LDA predicts that MgPtPd₂ (space group P4/mmm) ((001)-plane biaxial strain: -2%) has a density of states within about 0.2 eV of the Fermi level of 0.955 states/eV per atom, a mean Fermi velocity of 3.956 10⁵ m/s and a mean in-plane stress, positive in tension of -3.741 GPa.